Calculations on MgW9O24 (R3) with r2SCAN+U yield a shear modulus of 22 GPa and a modulus of elasticity of 58 GPa.
Calculations on Y<sub>2</sub>Mn<sub>2</sub>Te<sub>5</sub> (Cm, monoclinic) with r2SCAN+rVV10 yield a magnetic moment per atom of 0.00 μ_B/atom.
With r²SCAN, we obtain for Sr<sub>2</sub>LaTaO<sub>6</sub> (P1, triclinic) an atomic volume of 15.0 Å³ per atom.
Calculations on In<sub>2</sub>Ge<sub>2</sub>Te<sub>5</sub> (P1, triclinic) with r2SCAN+rVV10 yield a ρ of 5.83 g/cc, a formation energy with respect to competing phases of 45 meV atom⁻¹ and an energy of cohesion of 3.11 eV per atom.
Calculations on ThZr<sub>3</sub>Ir<sub>4</sub> (Pmm2, orthorhombic) with r²SCAN yield a magnetic moment per atom of 0.00 μ_B/atom.
Calculations on La2ZnNiS5 (Pnma) with r2SCAN+rVV10 yield a formation enthalpy of -1.69 eV per atom.
With r2SCAN+rVV10, we obtain for InGa<sub>3</sub>S<sub>6</sub> (Pc, monoclinic) a ρ of 3.83 g/cc, a formation energy with respect to competing phases of 13 meV atom⁻¹ and an energy of cohesion of 3.82 eV per atom.
With r2SCAN+rVV10, we obtain for the Ti<sub>3</sub>Mn<sub>2</sub>(001) surface (I4/mmm, tetragonal) an electron work function of 3.66 eV.
With r2SCAN+rVV10, we obtain for AlVSeS<sub>3</sub> (P3m1, trigonal) a ρ of 3.65 g/cc, a formation energy with respect to competing phases of 176 meV atom⁻¹, an energy of cohesion of 4.31 eV per atom and a total density of states (TDOS) at E<sub>F</sub> of 0.35 per eV per atom.
With r²SCAN, we obtain for ZrCoPd<sub>2</sub> (P4/mmm, tetragonal) a ρ of 9.99 g/cc, a formation energy with respect to competing phases of 145 meV atom⁻¹, an energy of cohesion of 5.15 eV per atom and a total density of states (TDOS) at E<sub>F</sub> of 0.42 per eV per atom.
Calculations on GeTeSe (P2<sub>1</sub>/m, monoclinic) with G₀W₀@HSE06 with spin-orbit coupling yield an E<sub>inv</sub> (G0W0, negative for inverted bands) of -0.67 eV and a G0W0 class margin of 0.67 eV.
With PBEsol+DMFT at 600 K with a fixed double counting, paramagnetic, we obtain for Pd<sub>9</sub>Te (Cmmm, orthorhombic) (double counting: fixed, bands: pbesol, kelvin: 600) a band gap of the paramagnetic state from DMFT of 0.0 eV, a DMFT quasiparticle mass enhancement m*/m<sub>b</sub> of 1.20, a Sommerfeld coefficient γ per formula unit from DMFT of 30.3 mJ/(mol K²), a DMFT long-time local moment along one axis in the paramagnetic state, maximum over sites of 0.10 μ_B and a max. local √⟨m_z²⟩ (DMFT) of 0.72 μ_B.